Computed values

r2SCAN gives a Ga atom (bonded to 4 O; 3.80 Å from the defect) at interstitial H (charge -1; as a hydroxyl; nearest metals Ga at 2.5 Å, In at 2.6 Å, In at 2.8 Å, In at 2.8 Å and In at 3.1 Å) in reduced-density amorphous InGaZnO4 (ρ = 5.24 g cm⁻³) (remark: not checked against measurements; a learned potential made the glass; metals trap two of the electrons, and in HSE06 such forms are almost never as stable as charge +1; without the cell's charged background, about 0.2 eV higher per unit of positive charge; with the core hole its sign may differ) an initial-state Ga 1s binding energy relative to the average for gallium in the defect-free film of 0.17 eV and an initial-state chemical shift of the Ga 1s XPS binding energy from the same atom's defect-free value of 0.07 eV.